## amorphous In-Ga mixed oxide with a molar In-to-Ga ratio of 2:1, In atom (bonded to 5 O at 2.08 to 2.24 Å), defect-free, quenched sample 1
r²SCAN with semicore states results
remark: such values missed their lab check, which had only other elements; a learned potential made the glass
¹¹⁵In NQCC (C_Q): 212 MHz

## bare (010) face of alpha-phase MoO$_3$, ligand transfer O* + CF4 → O-CF3* + F*, which hands F to a top Mo atom (originally bonded to 6 O), 1.29 nm² cell
transition-state theory on rev-vdW-DF2//r²SCAN+rVV10 results
remark: not checked against measurements; the slab may be too thin
common logarithm of the reaction frequency per free site in s⁻¹ at 150 °C, gas supplied at 1 Torr: -32.4
common logarithm of the reaction frequency per free site in s⁻¹ at 250 °C, gas supplied at 1 Torr: -25.8
common logarithm of the reaction frequency per free site in s⁻¹ at 350 °C, gas supplied at 1 Torr: -21.2

## the gas-phase dissociation GaCl2(NMe2) → GaCl(NMe2) + Cl
r²SCAN-D4//ωB97X-D3(BJ) results
remark: not checked against measurements
BDE at 0 K: 4.30 eV

## an isolated pair of neutral Li and N atoms, lowest electronic state found, relative to the separate atoms
scalar-relativistic PBE0 results
remark: not checked against measurements
interaction energy ΔE$_{int}$ at 0.05 Å: 4502.9 eV
interaction energy ΔE$_{int}$ at 0.07 Å: 2905.4 eV
interaction energy ΔE$_{int}$ at 0.1 Å: 1772.5 eV
interaction energy ΔE$_{int}$ at 0.125 Å: 1274.1 eV
interaction energy ΔE$_{int}$ at 0.15 Å: 955.5 eV
interaction energy ΔE$_{int}$ at 0.2 Å: 577.0 eV

## amorphous Ga-Zn mixed oxide with a molar Ga-to-Zn ratio of 1:5, O atom (bonded to 4 Zn; 3.11 Å from the defect) at an O vacancy (charge 0; the missing O was bonded to 1 Ga and 2 Zn; nearest metals Ga at 1.6 Å, Zn at 1.6 Å, Zn at 1.7 Å, Zn at 3.2 Å and Ga at 3.3 Å)
DFT-r2SCAN results
remark: not checked against measurements; a learned potential made the glass; with the core hole its sign may differ
initial-state O 1s core-level shift (CLS) from the mean O binding energy in the defect-free film: -0.04 eV
O 1s BE shift (initial state only, same atom, defective minus pristine): 0.10 eV

## interstitially incorporated Rb in amorphous SiO$_2$, Fermi level at mid-gap
DFT-r2SCAN results
remark: not checked against measurements; a learned potential made the glass
energetically favored charge state: 1 e

## wurtzite-structure GaN with 16.7% of its cation sites occupied by B, stress-free, one quasi-random Ga40B8N48 cell
DFT-r2SCAN results
remark: the same calculation in r2SCAN+rVV10 missed its lab check
high-frequency relative permittivity ε$_∞$ perpendicular to c: 5.34
high-frequency relative permittivity ε$_∞$ along c: 5.59

## ligand-exchange pathway from IrF$_6$ + Al(CH$_3$)$_3$ to Ir(CH$_3$)F$_5$ + Al(CH$_3$)$_2$F in the gas phase
ωB97X-D3(BJ) results
Ir-C bond length in the first product (bond formed by the reaction): 2.06 angstrom
Ir-C Mayer BO (bond formed, product 1): 0.98
net atomic charge of Ir in the first product by Hirshfeld partitioning: 0.80 e
r(Al–F) for the bond formed in the second product: 1.67 angstrom
BO_Mayer(Al–F) of the new bond in product 2: 1.06
q(Al) (Hirshfeld, second product): 0.65 e

## CH$_3$C(CH)O* + O* → CH$_3$C(C)O* + OH* step on the (321) surface of Mo
optB88-vdW//rev-vdW-DF2 results
remark: the same calculation in rev-vdW-DF2 missed its lab check
activation barrier from reactants adsorbed at infinite separation: 1.35 eV

## non-crystalline Si$_3$N$_4$ with 4.3 surface NH$_2$ and 4.3 surface NH per square nanometer, reaction N-H* + Hf(NEtMe)4 → N-Hf(NEtMe)3* + HNEtMe (Hf(NEtMe)4 = tetrakis(ethylmethylamido)hafnium) at a full inhibitor layer of acetic acid (bound by AcOH + NH2* → C2H3O2* + NH3; 4.3 per nm²), 1.16 nm² cell, gas at 10 Pa
transition-state theory on ωB97M-V//r²SCAN+rVV10 results
remark: not checked against measurements; its edge-sharing tetrahedra may be unusually reactive; one patch of a glass that a learned potential made; the slab has a lower form; with estimated vibrations
log k$_b$ (base 10, backward reaction, s⁻¹) at 250 °C: 4.6
log10 of the reactive sticking probability at 250 °C: -19.0

## substrate-free ZrO$_2$ film 8 cation layers thick, cut parallel to the (110) plane of the cubic Fm-3m crystal, with 3 H2O taken up on each face per 36 Å² cell
r²SCAN on r²SCAN+rVV10 geometries results
remark: not checked against measurements
energy of the parent bulk crystal relative to the bulk monoclinic (P21/c) phase: 167.6 meV per cation

## InGaZnO4 in P2/m, Ga on Zn's site next to a vacancy of In, Ga and Zn ordered in rows, charge -1, spin 1/2, on the In site with 6 O at a mean 2.19 Å, about Cs symmetry, nucleus: In with 6 O at 2.11 to 2.29 Å, 3.97 Å from the atom with the most spin, mean of 2 alike
DFT-HSE06 results
remark: the isotropic part lacks core polarization
isotropic part of the ¹¹⁵In hyperfine interaction: -2.88 MHz
¹¹⁵In dipolar hyperfine coupling T (A∥ = A$_{iso}$ + 2T): 0.25 MHz

## tetragonal (P42/nmc) ZrO2 with Gd on 6.25% of the cation sites and Ta on 6.25% of the cation sites, stress-free, one quasi-random Zr28Gd2Ta2O64 cell
DFT-HSE06 results
remark: the same calculation in r2SCAN+rVV10 missed its lab check
mean static relative permittivity at constant strain: 63.6
smallest principal value of ε$_r$^S (static): 20.5
intermediate principal static dielectric constant at constant strain: 65.5
largest principal static relative permittivity ε^S: 104.9

## Ge–H bond cleavage in Ge(OH)$_3$-H by F⁻ in aqueous solution, 3 further explicit waters, etchant at 1 mol/L, associative path
ωB97M-V/C-PCM//B3LYP-D4 results
remark: this method missed its lab check; ωB97M-V's barriers for Ge and SiGe are far above those from measured etch rates
overall free-energy barrier ΔG‡ (25 °C, largest climb from the reactants or any earlier minimum): 130.8 kJ mol⁻¹
log10 k (Eyring, per bond, k in s⁻¹, 25 °C, 1 M etchant): -10.1

## the reaction Ti(CH3CH(CH3)O)2* + H* → Ti(CH3CH(CH3)O)* + CH3CH(CH3)OH* on Al-terminated Al3Ti(110)
r²SCAN+rVV10//rev-vdW-DF2 results
remark: this method puts whole depositions too far uphill; may include the slab's own magnetism
reaction energy relative to isolated adsorbed species, without coadsorbate interactions: 1.60 eV

## Cu$_2$O(100) with a bridging OH density of 5.6 nm⁻², as a model of the native oxide on Cu, reaction O-H* + AlMe3 → O-AlMe2* + CH4 (AlMe3 = trimethylaluminium), 1.43 nm² cell
rev-vdW-DF2//r²SCAN+rVV10 results
remark: r2SCAN+rVV10 missed its lab check on barriers
activation energy from the adsorbed state: 0.45 eV
ΔE‡ relative to the separated reactants: -0.70 eV

## gaseous IrH(acac)(NH2), acac: acetylacetonate
ωB97X-D3(BJ) results
net dipole moment: 4.49 D

## Sr + Cd system (two neutral atoms in free space), lowest electronic state found, relative to the separate atoms
scalar-relativistic LDA results
remark: not checked against measurements
interaction energy ΔE$_{int}$ at 3.5 Å: -0.242 eV

## CH$_3$CH(CH$_3$)NH(ads) on NiSi(111) with Ni/Si termination
RPBE//rev-vdW-DF2 results
remark: the same calculation in rev-vdW-DF2 missed its lab check
E$_f$ [CH$_4$(g)/NH$_3$(g)/H$_2$(g) reference]: 1.97 eV

## a-SiO$_2$ slab with 4.1 surface OH per nm², reaction O-H* + HfCpCl3 → O-Hf(C5H5)Cl2* + HCl (HfCpCl3 = trichloro(cyclopentadienyl)hafnium), 1.45 nm² cell, gas at 10 Pa
transition-state theory on optB88-vdW//r²SCAN+rVV10 results
remark: not checked against measurements; one patch of a glass that a learned potential made; the slab has a lower form
Arrhenius-form activation energy for release of the gaseous product from the surface at 250 °C: 0.31 eV
log10 k in s⁻¹ for the product desorption step at 250 °C: 11.5

## GaEt3 adsorbed on hydroxylated monoclinic HfO2(-111), with 2.3 terminal OH, 2.3 bridging OH and 2.3 H2O per nm², coverage 0.76 per nm², intact
r²SCAN+rVV10 results
remark: not checked against measurements; a bond of the surface opens
electronic adsorption energy ΔE$_{ads}$, exothermic negative: -1.30 eV

## Ta$_2$C in P$\bar{3}$m1, silver diffusion via vacancies, on Ta's site, paired with a vacancy of Ta
PBEsol on r²SCAN geometries results
remark: not checked against measurements; activation energies built on it missed their lab check
migration barrier within the (001) plane: 3.03 eV
upper bound on the migration barrier for three-dimensional diffusion: 4.61 eV
E$_{saddle}$,max (solute hops) − E$_{min}$ (solute–vacancy pair): 2.24 eV

## SiMe3(NHSiMe3) adsorbed on hydroxylated rutile SnO2(110), with 4.7 terminal OH and 4.7 bridging OH per nm², coverage 0.78 per nm², intact
HSE06-D3//r²SCAN+rVV10 results
remark: not checked against measurements; depends on the slab's thickness
electronic adsorption energy ΔE$_{ads}$, exothermic negative: -0.90 eV

## InI$_3$ bound to hydroxylated α-Al$_2$O$_3$(0001), areal density of bridging OH 15.3/nm², coverage 0.73 per nm², intact
r²SCAN+rVV10 results
Bader charge on the adsorbate (net, positive for electron loss): -0.06 e
ΔE$_{vac}$ on adsorption: 1.77 eV

## MnP-type NiSi(010) / 4 atomic planes of bcc Mo(110) / MnP-type NiSi(010) junction, listed from the bottom up, matched at 3:13:3 surface cells, strained by up to 3.3%, each crystal's close-packed rows turned from the last one's by 1° then 1°
RPBE results
remark: the same calculation in r2SCAN missed its lab check; an idealized interface; a lower structure may exist
work of adhesion (W$_{adh}$) of the upper NiSi to the Mo interlayer: 3.34 J/m2

## (2×1) Si(100) with H on every dimer atom, one each, etch step (*Si)2(*SiH)SiH + H2(g) → (*Si)2SiH2 + *SiH2 (H2 breaking the Si-Si dimer bond), 1.18 nm² cell
ωB97M-V//r²SCAN+rVV10 with a CCSD(T) cluster correction results
remark: not checked against measurements
E$_{ads}$ of the reactant prior to reaction (more negative = stronger binding): -0.05 eV
reaction energy ΔE$_r$ from the isolated reactants to the product: -0.28 eV

## aluminum-doped ZrO$_2$ in the polar Pca2_1 phase, Al on 6.25% of cation sites with compensating V_O on 1.56% of O sites, clamped to the polar phase's (111) plane at +2% biaxial strain, in its own lowest orientation, one quasi-random Zr30Al2O63 cell
DFT-r2SCAN results
remark: not checked against measurements; the best-oriented polar phase is strongly distorted
calculated E$_{gap}$ (counting any defect levels): 4.02 eV

## one Pt atom filling a single Ru vacancy 2.1 Å beneath the Al/Ru-terminated (110) facet of RuAl
RPBE on rescaled rev-vdW-DF2 geometries results
remark: the same calculation in rev-vdW-DF2 missed its lab check on pure metals
substitution energy of Pt for Ru relative to bulk Pt and bulk Ru: -1.22 eV
segregation energy relative to the equivalent site 4.2 Å below the surface (negative if this site is favored): 0.07 eV

## InSb, As$_{In}$
DFT-HSE06 results
remark: this method missed its lab check
lowest stable charge state q: 0.00 e

## gas-phase electron-impact dissociative ionization TaF$_5$(C$_2$H$_4$) + e⁻ → F⁺ + TaF$_4$(C$_2$H$_4$) + 2e⁻
B2GP-PLYP-D3(BJ)//ωB97X-D3(BJ) results
remark: not checked against measurements
E$_{th}$ (thermochemical, 0 K): 23.09 eV

## MgO, N$_{O}$, in the growth that favours it most, with chemical potentials relative to the elements of -1.03 eV for N and -5.1 eV for O
r²SCAN with HSE06 band edges results
remark: the defect may not keep this charge in a larger cell; an unsure finite-size correction; not checked against measurements
charge-state +3 formation energy (E$_F$ at the VB maximum): 0.72 eV

## the reaction AlH2(hfac)* → AlH2* + hfac* on Al-terminated θ-CuAl2(001), hfac: hexafluoroacetylacetonate
harmonic transition-state theory on RPBE//rev-vdW-DF2 results
remark: DFT didn't follow the whole path
log10 of the rate constant of the forward reaction in s⁻¹ at 200 °C: 4.4
log10 of the rate constant of the forward reaction in s⁻¹ at 300 °C: 5.9
log10 of the rate constant of the forward reaction in s⁻¹ at 400 °C: 6.9
log10 γ at 300 °C, γ = reaction probability per gas-surface collision: -4.2